In on Si's site near the interface of amorphous SiO2 on amorphous InGaZnO4 (model 2), 1.6 Å into the amorphous SiO2 from interface 1, at a site bonded to 4 O by TASK (remark: one site in one model; shallow levels aren't counted) -> only stable charge state within the gap of amorphous InGaZnO4 -1 e
O vacancy in the vicinity of the a-InGaZnO4/a-HfO2 interface, d_int = 2.0 Å (in a-InGaZnO4, from interface #2) by HISS (remark: one site in one model; shallow levels aren't counted; a nearby site is lower; a lower state of another sort isn't counted; a lower structure may be missing) -> only stable charge state within the gap of amorphous InGaZnO4 2 e